| Compound | Case | Method | Remark | Result |
|---|---|---|---|---|
| the aqueous oxidation of the Zn-Se bond of Zn(OH)(H2O)2-SeH (a cluster model of ZnSe) by Br2 | 3 further explicit waters, etchant at 1 mol/L, multistep oxidation | ωB97M-V/SMD//B3LYP-D4 | this method missed its lab check; in ωB97M-V/SMD it lies below a neighboring minimum, so is no barrier from that side; includes the metal's uptake of water; the metal may hold too few waters | Gibbs energy of the second transition state relative to the separated reactants (Zn-Se breaks and Br-Br breaks, 25 °C) -55.4 kJ/mol |
| Ge–Ge scission by F⁻ in aqueous media (germanium modeled as the GeH₂(GeH₃)–GeH₃ cluster) | 6 more waters included explicitly, 1 mol dm⁻³ etchant, proceeds directly with no adduct | ωB97M-V/C-PCM//B3LYP-D4 | this method missed its lab check; no saddle was found, so a constrained structure stands in for it | Gibbs energy of the second transition state relative to the separated reactants (Ge-O forms, 25 °C) 143.7 kJ/mol |
| the aqueous cleavage of the Ti-N bond of Ti(OH)3-NHTi(OH)3 (a cluster model of the oxidised surface of a nitride of Ti) by HO2⁻ (keeping its O-O bond) | 3 further explicit waters, etchant at 1 mol/L, a path on which the metal first binds the new group | ωB97M-V/C-PCM//B3LYP-D4 | this method missed its lab check; in ωB97M-V/SMD it lies below a neighboring minimum, so is no barrier from that side; includes the metal's uptake of water; the metal may hold too few waters; forms with a further bridge, which can be much lower, were left out | Gibbs energy of the second transition state relative to the separated reactants (H transfer, 25 °C) -89.0 kJ/mol |
| aqueous acidic Si–N hydrolysis in a silicon nitride cluster model (ring SiF₂NH(SiH₂NH)₃, site SiF₂-NH, acid H₃O⁺) | 3 added explicit waters, c(etchant) = 1 mol/L, along the associative path | LC-ωPBE-D3(BJ)/SMD//B3LYP-D4 | this method missed its lab check; in ωB97M-V/SMD it lies below a neighboring minimum, so is no barrier from that side | Gibbs energy of the second transition state relative to the separated reactants (H transfer, 25 °C) 14.2 kJ/mol |